Computed values

At the r²SCAN+SOC level, PtZnIn2 (P63/mmc) shows a calculated VBM–CBM gap of 0.0 eV.
At the BEEF-vdW level, Cs2HgCl (Cmcm) shows a calculated VBM–CBM gap of 0.0 eV.